Computed values

- HfZr₂SiO₈ in I4̄2m: PBEsol (remark: without LO-TO splitting) highest phonon wavenumber at q = 0 (without LO–TO splitting) 828 cm-1
- Pd, -0.8% [111] uniaxial strain: optB88-vdW average DOS within approximately ±0.2 eV of the Fermi level 2.297 states/eV per atom, ⟨vF⟩ 2.799 10⁵ m/s, directionally averaged bare plasma frequency 7.112 eV, basal-plane Drude plasma energy ħω_p 7.027 eV, intraband plasma energy for polarisation parallel to the c axis 7.280 eV, product of resistivity and electron mean free path, averaged over directions 4.354 10⁻¹⁶ Ω m²; vs lab value: unstrained Pd (Fm-3m): plasma energy 6.5 eV (crystalline, Drude range up to 0.16 eV, damping 0.16 eV, optical), plasma energy 6.5 eV (crystalline, Drude fit)